{"compound": "Al₂PAs", "space_group": "P3m1", "method": "PET-OMAD-S (machine-learned potential)", "volume [Å³/atom]": 21.6}
{"compound": "yttrium scandium gallium nitride YScGaN₃", "space_group": "I4mm", "method": "LDA", "remark": "doubtful", "mean electron mass [m_e]": 0.24}